DFT results

compound & space group & method & magnetization M [μB/atom] \\
\hline
Sc3HfCu2 & P4/mmm & r²SCAN & 0.00 \\
Cs2RhBr6 & Fm-3m & r²SCAN+rVV10 & 0.11 \\
TiIr4Al5 intermetallic & P4/mmm, No. 123 & r²SCAN & 0.00 \\
WMo2Cr intermetallic & P4mm, No. 99 & r²SCAN & 0.04 \\
TlNpSnBr6 & P-31c & r²SCAN+rVV10 & 0.44 \\
MnFePd14 intermetallic & P4/mmm, No. 123 & r²SCAN & 0.78 \\
Ba3MgUS6 & R-3c & r²SCAN+rVV10 & 0.18 \\
sodium manganese chloride (Na2Mn3Cl8) & R-3m, No. 166 & r²SCAN+U & 0.00 \\
Ni2Rh & C2/c & r²SCAN & 0.87 \\
rubidium cobalt titanium sulfide (RbCoTiS3) & P21/m, No. 11 & r²SCAN & 0.00 \\
iron iridium phosphide (FeIrP) & F-43m, No. 216 & r²SCAN & 0.00 \\
YFe2P2 & I4/mmm & r²SCAN & 0.00 \\
Hf2NbCo intermetallic & P4/mmm, No. 123 & r²SCAN & 0.21 \\
ScCoPdGa intermetallic & F-43m, No. 216 & r²SCAN & 0.00 \\
NbRuRhAu intermetallic & Pmmm, No. 47 & r²SCAN & 0.09 \\
Nb2Co2In & Cmmm & r²SCAN & 0.00 \\
LaCoRuGa2 & I-4m2 & r²SCAN & 0.01 \\
scandium chromium telluride (ScCrTe4) & Imma, No. 74 & r²SCAN+rVV10 & 0.00 \\
magnesium vanadium selenide (MgV2Se4) & C2/m, No. 12 & r²SCAN & 0.57 \\
V4CrGa intermetallic & C2/m, No. 12 & r²SCAN & 0.00 \\
sodium bismuth uranium selenide (Na3Bi2USe6) & C2/m, No. 12 & r²SCAN+rVV10 & 0.00 \\
CeRuAsO & P4/nmm, No. 129 & r²SCAN & 0.21 \\
C20H12CuN2O4 & C2/c & r²SCAN+rVV10 & 0.03 \\
manganese nickel indium nitride (MnNi2InN) & P4/mmm, No. 123 & r²SCAN & 0.00 \\